{"compound": "aqueous Si–N hydrolysis of the SiF3-NH2 cluster model of SiN_x with water as the attacking species", "system": "3 further explicit waters, in pure water, associative path", "method": "r2SCAN-D4/SMD//B3LYP-D4", "remark": "this method missed its lab check; ωB97M-V's Si-N barriers are far below those from measured etch rates", "Gibbs energy barrier at 25 °C (largest rise from the reactants or any minimum reached first, even off the path) [kJ/mol]": 35.5, "log10 of the Eyring rate per bond in s⁻¹ (25 °C, in pure water)": 6.6}
{"compound": "aqueous Si–N cleavage in a silicon nitride cluster model (ring Si(OH)2NH(SiH2NH), site Si(OH)2-NH, etchant H3PO4)", "system": "3 further explicit waters, etchant at 1 mol/L, associative path", "method": "r2SCAN-D4/SMD//B3LYP-D4", "remark": "this method missed its lab check; rough, as its top isn't a saddle; ωB97M-V's Si-N barriers are far below those from measured etch rates", "Gibbs energy barrier at 25 °C (largest rise from the reactants or any minimum reached first) [kJ/mol]": 6.5, "log10 of the Eyring rate per bond in s⁻¹ (25 °C, 1 mol/L of etchant)": 11.7}